First-principles data

Q: What does vdW-DF2 give for a 2D sheet of In$_{4}$SSe$_{3}$ (P2/m) (2 ML)?
A: The mean electron effective mass is 0.17 electron masses.

Task: estimate the r2SCAN result for a Pd-for-Cu substitution (site 2 of 5) in Ag$_{4}$Cu$_{5}$ (Cm) (1/20 substitution).
Answer: substitution energy -0.5 eV

Task: estimate the CHGNet 0.3.0 (machine-learned potential) result for vanadium metal(001) surface (Pm$\bar{3}$n) (d$_{slab}$ = 6.5 Å).
Answer: surface energy 2.2 J/m²
Measurements on V (bcc, Im-3m) find a mean surface energy of 2.5 J/m².

Q: What does PBEsol give for F$_{6}$MoSr (Fm$\bar{3}$m)?
A: The density of states within about 0.4 eV of the Fermi level is 0.516 states/eV per atom, the spin polarisation near the Fermi level is 100 % and the largest spin moment on one atom is 1.234 μB.

Q: What does r2SCAN give for Ga substituting for Zn in Ni4Cu3Zn (I4/mmm) (1 in 4)?
A: The density of states within about 0.4 eV of the Fermi level is 1.079 states/eV per atom.

Task: estimate the HSE06 result for Ga$_{2}$LaPdSi(100) surface (Imm2) (d$_{slab}$ = 6.3 Å) (remark: doubtful: it includes the strain energy of another functional's geometry).
Answer: surface energy 1.3 J/m²

Q: What does HSE06 give for SbSc$_{3}$Se$_{2}$(010) surface (C2/c) (d$_{slab}$ = 5.9 Å)?
A: The work function is 3.7 eV.

Task: estimate the rVV10 result for Au3Te6BrCl2 (P1).
Answer: density 6.941 g/cm³, mean distance to the nearest neighbour 2.781 Å, lattice constant a 6.342 Å, lattice constant b 7.049 Å, lattice constant c 8.833 Å and mean distance from Cl to its nearest neighbour 2.862 Å

Task: estimate the DD-r2SCANH result for a P-for-Te substitution in Cd$_{2}$HgS$_{2}$Te (I$\bar{4}$m2) (1/5 substitution) (remark: doubtful).
Answer: net spin moment of the cell 1 μB

Task: estimate the HSE06 result for a (10$\bar{1}$0) thin film of Ni$_{2}$RhSc$_{3}$Sn$_{3}$ (approximately 13 Å thick, indexed in the ordered unit cell, with Hf on the outermost Sc sites).
Answer: theoretical band gap 0.0 eV

Q: What does HSE06 give for SrNbNO2 (I4cm)?
A: The volume is 13 Å³ per atom.

Task: estimate the r2SCAN result for Ni$_{2}$U(10$\bar{1}$0) surface (P6$_{3}$/mmc) (d$_{slab}$ = 4.2 Å).
Answer: density of states within about 0.2 eV of the Fermi level 1.252 states/eV per atom, spin polarisation near the Fermi level 43.64 % and largest spin moment on one atom 2.096 μB

Task: estimate the PBEsol result for a Mn-for-Fe substitution in EuFe$_{2}$Si$_{2}$ (I4/mmm) (1/10 substitution).
Answer: substitution energy 0.4 eV

Q: What does PBEsol give for C$_{2}$GeSi$_{3}$(100) surface (Pmn2$_{1}$) (d$_{slab}$ = 7.8 Å) (remark: doubtful: the gap is so narrow that the bands may be crossed or inverted)?
A: The theoretical smallest direct gap is 0.261 eV.

Q: What does r2SCAN+rVV10 give for Pd substituting for Pt in LaPt4Ag (F-43m) (1 in 16)?
A: The density of states within about 0.4 eV of the Fermi level is 0.555 states/eV per atom.

Task: estimate the PBEsol result for Ag$_{2}$Ca$_{3}$Mg(101) surface (P4/mmm) (d$_{slab}$ = 10.4 Å).
Answer: work function 3.3 eV